Simulation summary

GaAu7Sr20O32 [I-42m]
functional: r²SCANh
volume: 14.9 Å³ per atom